Calculated properties

a C2MoTaV(11-20) slab (R3m, no. 160) (film thickness 7.6 Å) was studied in N12, where its E_vac − E_F equals 3.61 eV.
Cd5Sc6Si (Cmmm, no. 65) was studied in N12, where its calculated band-gap energy equals 0.00 eV.
Within BEEF-vdW, Tl2MnGeCl6 (R-3) (remark: not the ground state) is found to have a CBM effective mass of 1.00 m0.
InLiNiZr (F-43m, no. 216) was studied in HSE, where its calculated largest energy gap near the Fermi level equals 0.827 eV and its calculated HOMO-LUMO gap equals 0.827 eV.
Neutral Pt on the Cu site in AlCu2Pt (P4/mmm, no. 123) (32-atom cell, chemical potentials of the pure elements) was studied in GGA-PBEsol, where its ΔE_f equals -0.85 eV.
Within MACE-MPA-0 (machine-learned potential), LaPtSi (Fdd2, no. 43) is found to have a V/N of 22.6 Å³ per atom.
Within DFT-LDA, an Al2AsBP2(11-20) slab (P3m1, no. 156) (film thickness 5.5 Å) is found to have an E_vac − E_F of 5.23 eV.
a Pd2Pt7(0001) slab (P-31m, no. 162) (film thickness 6.8 Å) was studied in HISS (remark: doubtful: it includes the strain energy of another functional's geometry), where its E_surf equals 1.61 J m-2.
NiScTi (P-62m, no. 189) was studied in PBEsol+SOC, where its density of states within about 0.2 eV of the Fermi energy equals 0.753 states/eV per atom.
Within PET-OMat-S (machine-learned potential), Ru6Ti5W (Immm, no. 71) is found to have a heat of formation of -0.58 eV/atom.
Li2RaSe4Sn (I-42m, no. 121) was studied in GGA-PBEsol, where its calculated band-gap energy equals 1.61 eV.
BaCu3S3 (R-3, no. 148) was studied in r²SCAN+SOC, where its density of states within about 0.4 eV of the Fermi energy equals 0.642 states/eV per atom.
an AlCsSe2(001) slab (C2/c, no. 15) (film thickness 5.5 Å) was studied in WC, where its calculated band-gap energy equals 2.58 eV.
Hf at the Zr position in Mg3Zr2 (R-3m, no. 166) (1 in every 14 substituted) was studied in TM, where its density of states within about 0.4 eV of the Fermi energy equals 0.758 states/eV per atom.
Within r²SCAN+D3(BJ)-ATM, a Mo3Nb(110) slab (Fm-3m, no. 225) (film thickness 4.5 Å) is found to have an E_vac − E_F of 4.33 eV.
a F8SiZn2(100) slab (C2/m, no. 12) (film thickness 8.7 Å) was studied in r²SCAN+D3(BJ), where its E_surf equals 0.68 J m-2.
GeSe4SiTe6Y12 (C2/m, no. 12) was studied in r²SCAN, where its V/N equals 27.0 Å³ per atom.
BaRh3Zn2 (P6/mmm) was studied in r²SCAN, where its density of states within about 0.4 eV of the Fermi energy equals 1.003 states/eV per atom, its shear modulus (VRH average) equals 48.75 GPa, its Hill Young's modulus E_H equals 128.6 GPa, its C11 equals 169.3 GPa, its C12 equals 85.87 GPa and its C13 equals 87.96 GPa.
Within WC, a neutral Pd vacancy defect (next to 3 Ca and 6 In) in CaInPd (P31m, no. 157) (supercell of 27 atoms) is found to have a density of states within about 0.4 eV of the Fermi energy of 0.493 states/eV per atom.
a BeSe3Te2Zn4(100) slab (Imm2, no. 44) (film thickness 4.0 Å) was studied in GGA-PBEsol, where its E_vac − E_CBM equals 3.26 eV.
Within revTPSS, Y4SiPTe2 (P2/m) is found to have a density of states within about 0.4 eV of the Fermi energy of 0.280 states/eV per atom.
Ti at the Pd position in PdTa (P4/nmm, no. 129) (1 in every 16 substituted) was studied in r²SCAN, where its cell length a equals 3.286 Å, its lattice parameter c equals 6.094 Å, its mean distance between the dopant and its 14 nearest neighbours equals 2.952 Å and its change in cell volume per atom equals 0.374 %.
Within HSE, Pb substituting for Ag (site 1 of 2) in Ag2InAlTe4 (I-4) (1 in 10) is found to have a calculated largest energy gap near the Fermi level of 1.576 eV and a calculated HOMO-LUMO gap of 0.000 eV.
BaGeLaSi (Cmc21, no. 36) was studied in HSE, where its V/N equals 29.6 Å³ per atom.
a Ga3InN2Sb2(11-20) slab (R3m, no. 160) (film thickness 9.5 Å) was studied in GGA-PBEsol, where its E_vac − E_F equals 4.26 eV.
Neutral Yb on the Zn site (site 1 of 3) in YbZn11 (I41/amd, no. 141) (supercell of 24 atoms) was studied in r²SCAN (remark: doubtful), where its density of states within about 0.4 eV of the Fermi energy equals 1.334 states/eV per atom.
Within GGA-PBEsol, IrSiTe (P21/c, no. 14) is found to have a heat of formation of -0.54 eV/atom.
A slab model of the (001) surface of Au4In3Pd2 (ca. 8 Å thick, in the ordered crystal's own setting, outermost In sites occupied by Sn) was studied in WC, where its density of states within about 0.2 eV of the Fermi energy equals 0.351 states/eV per atom.
CaCu6Sb4 (P3, no. 143) was studied in r²SCAN, where its density of states within about 0.4 eV of the Fermi energy equals 0.358 states/eV per atom.
Within DFT-LDA, P at the As position (site 2 of 5) in As2Be (C2/c, no. 15) (1 in every 16 substituted) (remark: doubtful: it includes the strain energy of another functional's geometry) is found to have a substitution energy E_sub of -0.16 eV.
Within MACE-MPA-0 (machine-learned potential), AgMo5 (P2/m, no. 10) is found to have a shear modulus (VRH average) of 73.08 GPa, a Hill Young's modulus E_H of 198.1 GPa, a Voigt-Reuss-Hill Poisson ratio ν_VRH of 0.356, a longitudinal acoustic velocity (polycrystalline average) of 5.673 km s⁻¹, a v_t (polycrystal) of 2.685 km s⁻¹ and a θ_D^el of 356.6 K.
Within TM, an atomically thin sheet of S2Se4Zr3 (C2/m, no. 12) (layer count 2) is found to have a VBM depth below vacuum of 5.85 eV.